Computed values

double perovskite Cs2NaLaCl6
functional: r²SCAN+rVV10
density of states effective mass for electrons: 30 m₀
N_C (300 K): 4.2e+21 cm⁻³
CB1–CB2 separation: 0.08 eV
m_h: 2.5 m₀
valence band DOS mass: 9.7 m₀
N_v at 300 K: 7.5e+20 cm⁻³

YAuTe2 in Cm
functional: r²SCAN+rVV10
density of states effective mass for electrons: 0.82 m₀
N_C (300 K): 1.9e+19 cm⁻³
CB1–CB2 separation: 0.54 eV
m_h: 0.37 m₀
valence band DOS mass: 0.49 m₀
N_v at 300 K: 8.7e+18 cm⁻³

perrierite-type Sr4Ti5Si4O22 in C2/m
functional: r²SCAN
density of states effective mass for electrons: 1.8 m₀
N_C (300 K): 6.2e+19 cm⁻³
CB1–CB2 separation: 0.49 eV
m_h: 6.8 m₀
valence band DOS mass: 7.4 m₀
N_v at 300 K: 5.1e+20 cm⁻³

MgMn2O4 in P21
functional: r²SCAN+U
density of states effective mass for electrons: 2.5 m₀
N_C (300 K): 1e+20 cm⁻³
ΔE to next CB (same spin): 0.34 eV
m_h: 4.8 m₀
valence band DOS mass: 8.7 m₀
N_v at 300 K: 6.4e+20 cm⁻³

Cs2NaBP2 in C2/m
functional: r²SCAN+rVV10
density of states effective mass for electrons: 0.97 m₀
N_C (300 K): 2.4e+19 cm⁻³
CB1–CB2 separation: 0.57 eV
m_h: 3.1 m₀
valence band DOS mass: 3.6 m₀
N_v at 300 K: 1.7e+20 cm⁻³

K2ZnZr2F12·6H2O in P21/c
functional: r²SCAN
density of states effective mass for electrons: 21 m₀
N_C (300 K): 2.4e+21 cm⁻³
CB1–CB2 separation: 0.00 eV
m_h: 17 m₀
valence band DOS mass: 15 m₀
N_v at 300 K: 1.5e+21 cm⁻³

Sr6TeSe5 in C2/m
functional: r²SCAN+rVV10
density of states effective mass for electrons: 0.97 m₀
N_C (300 K): 2.4e+19 cm⁻³
CB1–CB2 separation: 0.60 eV
m_h: 0.82 m₀
valence band DOS mass: 1.2 m₀
N_v at 300 K: 3.5e+19 cm⁻³

PuP5 in P2_1/m
functional: r²SCAN
density of states effective mass for electrons: 1.9 m₀
N_C (300 K): 6.8e+19 cm⁻³
ΔE to next CB (same spin): 0.16 eV
m_h: 1.6 m₀
valence band DOS mass: 1.8 m₀
N_v at 300 K: 6.1e+19 cm⁻³

C24H28LiN8PrS4 in I-4
functional: r²SCAN+rVV10
density of states effective mass for electrons: 6.7 m₀
N_C (300 K): 4.3e+20 cm⁻³
CB1–CB2 separation: 0.24 eV
m_h: 6.5 m₀
valence band DOS mass: 7.8 m₀
N_v at 300 K: 5.5e+20 cm⁻³

IrAsCl2 in P3m1
functional: r²SCAN+rVV10
density of states effective mass for electrons: 1.0 m₀
N_C (300 K): 2.6e+19 cm⁻³
CB1–CB2 separation: 1.10 eV
m_h: 2.0 m₀
valence band DOS mass: 8.7 m₀
N_v at 300 K: 6.4e+20 cm⁻³

Sr2NbMoO6 in P2_1/c
functional: r²SCAN+U
density of states effective mass for electrons: 1.8 m₀
N_C (300 K): 6.2e+19 cm⁻³
ΔE to next CB (same spin): 0.51 eV
m_h: 2.3 m₀
valence band DOS mass: 3.9 m₀
N_v at 300 K: 2e+20 cm⁻³

SrCuCoF6 in C2
functional: r²SCAN+U
density of states effective mass for electrons: 24 m₀
N_C (300 K): 3e+21 cm⁻³
ΔE to next CB (same spin): 2.34 eV
m_h: 49 m₀
valence band DOS mass: 22 m₀
N_v at 300 K: 2.6e+21 cm⁻³

Ca2NbN3 in C2/c
functional: r²SCAN
density of states effective mass for electrons: 0.99 m₀
N_C (300 K): 2.5e+19 cm⁻³
CB1–CB2 separation: 0.56 eV
m_h: 0.64 m₀
valence band DOS mass: 0.83 m₀
N_v at 300 K: 1.9e+19 cm⁻³

SrTiTeO6 in P-31c
functional: r²SCAN
density of states effective mass for electrons: 2.2 m₀
N_C (300 K): 8.3e+19 cm⁻³
CB1–CB2 separation: 0.00 eV
m_h: 5.5 m₀
valence band DOS mass: 8.8 m₀
N_v at 300 K: 6.5e+20 cm⁻³

Lu5As2O10Cl in C2/m
functional: r²SCAN
density of states effective mass for electrons: 1.9 m₀
N_C (300 K): 6.7e+19 cm⁻³
CB1–CB2 separation: 0.53 eV
m_h: 3.2 m₀
valence band DOS mass: 6.1 m₀
N_v at 300 K: 3.8e+20 cm⁻³

Pb2VO(AsO4)2 in P2_1/c
functional: r²SCAN+U
density of states effective mass for electrons: 5.3 m₀
N_C (300 K): 3e+20 cm⁻³
ΔE to next CB (same spin): 0.00 eV
exchange splitting between the conduction band minima of the two spin channels: 0.77 eV
m_h: 3.3 m₀
valence band DOS mass: 2.4 m₀

C7H6FNO4 in C2/c
functional: r²SCAN+rVV10
density of states effective mass for electrons: 5.9 m₀
N_C (300 K): 3.6e+20 cm⁻³
CB1–CB2 separation: 0.06 eV
m_h: 13 m₀
valence band DOS mass: 10 m₀
N_v at 300 K: 8.2e+20 cm⁻³

Sr3BiI3 in Pm-3m
functional: r²SCAN+rVV10
density of states effective mass for electrons: 1.0 m₀
N_C (300 K): 2.6e+19 cm⁻³
CB1–CB2 separation: 0.00 eV
m_h: 0.45 m₀
valence band DOS mass: 0.86 m₀
N_v at 300 K: 2e+19 cm⁻³

NaTi4O8 in P-1
functional: r²SCAN+U
density of states effective mass for electrons: 8.7 m₀
N_C (300 K): 6.4e+20 cm⁻³
ΔE to next CB (same spin): 0.00 eV
exchange splitting between the conduction band minima of the two spin channels: 0.05 eV
m_h: 7.2 m₀
valence band DOS mass: 5.9 m₀

EuAlF6 in Fm-3m
functional: r²SCAN
density of states effective mass for electrons: 9.2 m₀
N_C (300 K): 7e+20 cm⁻³
exchange splitting between the conduction band minima of the two spin channels: 3.76 eV
m_h: 39 m₀
valence band DOS mass: 23 m₀
N_v at 300 K: 2.7e+21 cm⁻³

LuAgOTe in P4/nmm
functional: r²SCAN
density of states effective mass for electrons: 0.21 m₀
N_C (300 K): 2.4e+18 cm⁻³
CB1–CB2 separation: 0.94 eV
m_h: 0.48 m₀
valence band DOS mass: 2.7 m₀
N_v at 300 K: 1.1e+20 cm⁻³

Mn4(PO4)3 in P-1
functional: r²SCAN+U
density of states effective mass for electrons: 8.8 m₀
N_C (300 K): 6.5e+20 cm⁻³
ΔE to next CB (same spin): 0.15 eV
m_h: 19 m₀
valence band DOS mass: 10 m₀
N_v at 300 K: 8e+20 cm⁻³

La7Nb3W4O30 in P-1
functional: r²SCAN
density of states effective mass for electrons: 9.1 m₀
N_C (300 K): 6.8e+20 cm⁻³
CB1–CB2 separation: 0.00 eV
m_h: 4.8 m₀
valence band DOS mass: 7.4 m₀
N_v at 300 K: 5.1e+20 cm⁻³

C7H7Br in P2_1
functional: r²SCAN+rVV10
density of states effective mass for electrons: 4.7 m₀
N_C (300 K): 2.6e+20 cm⁻³
CB1–CB2 separation: 0.00 eV
m_h: 1.4 m₀
valence band DOS mass: 3.9 m₀
N_v at 300 K: 1.9e+20 cm⁻³

ordered Ba1.75Sr1.25WN4 in P2_1
functional: r²SCAN
density of states effective mass for electrons: 1.7 m₀
N_C (300 K): 5.5e+19 cm⁻³
CB1–CB2 separation: 0.07 eV
m_h: 6.8 m₀
valence band DOS mass: 6.3 m₀
N_v at 300 K: 3.9e+20 cm⁻³

TlBa2NbO6 in I4/m
functional: r²SCAN
density of states effective mass for electrons: 0.54 m₀
N_C (300 K): 9.9e+18 cm⁻³
CB1–CB2 separation: 1.45 eV
m_h: 0.92 m₀
valence band DOS mass: 8.9 m₀
N_v at 300 K: 6.7e+20 cm⁻³

AgCuInF6 in C2/c
functional: r²SCAN
density of states effective mass for electrons: 23 m₀
N_C (300 K): 2.7e+21 cm⁻³
ΔE to next CB (same spin): 0.94 eV
m_h: 5.9 m₀
valence band DOS mass: 6.6 m₀
N_v at 300 K: 4.3e+20 cm⁻³

Na3TlPu2Se6 in C2/m
functional: r²SCAN+rVV10
density of states effective mass for electrons: 10 m₀
N_C (300 K): 8e+20 cm⁻³
ΔE to next CB (same spin): 0.00 eV
m_h: 3.2 m₀
valence band DOS mass: 5.4 m₀
N_v at 300 K: 3.1e+20 cm⁻³

Cu2BeSnTe4 in I-4
functional: r²SCAN+rVV10
density of states effective mass for electrons: 0.36 m₀
N_C (300 K): 5.4e+18 cm⁻³
CB1–CB2 separation: 1.25 eV
m_h: 0.42 m₀
valence band DOS mass: 0.98 m₀
N_v at 300 K: 2.4e+19 cm⁻³

Sr2CaAsCl3 in P4/mmm
functional: r²SCAN+rVV10
density of states effective mass for electrons: 1.3 m₀
N_C (300 K): 3.5e+19 cm⁻³
CB1–CB2 separation: 0.00 eV
m_h: 0.48 m₀
valence band DOS mass: 0.85 m₀
N_v at 300 K: 2e+19 cm⁻³

RbTlOsF6 in P312
functional: r²SCAN
density of states effective mass for electrons: 21 m₀
N_C (300 K): 2.4e+21 cm⁻³
ΔE to next CB (same spin): 0.02 eV
valence band DOS mass: 19 m₀
N_v at 300 K: 2.2e+21 cm⁻³
ΔE to next VB (same spin): 0.60 eV

Na3LiZr2S6 in C2/m
functional: r²SCAN
density of states effective mass for electrons: 0.89 m₀
N_C (300 K): 2.1e+19 cm⁻³
CB1–CB2 separation: 0.28 eV
m_h: 0.91 m₀
valence band DOS mass: 1.8 m₀
N_v at 300 K: 5.9e+19 cm⁻³